Calculated properties

Compound & Case & Theory & Remark & Result \\
\hline
O vacancy near the SiO2/4H-SiC(1-100) interface & 1.3 Å into the amorphous SiO2 from interface 1, at a site bonded to 2 Si & HISS & one site in one model; its rebonding leaves an atom further out short of a bond; not converged with the cell's size; the same calculation in HSE06 missed its lab check & effective U for charge state +1 -1.81 eV \\
C on Hf's site near the interface of monoclinic HfO2(001) on amorphous SiO2 & 0.4 Å into the monoclinic HfO2 from interface 2, at a site bonded to 7 O & HISS & one site in one model; includes a wider rearrangement of the stack; its depth differs with its charge; the same calculation in HSE06 missed its lab check & effective U for charge state -1 -1.89 eV \\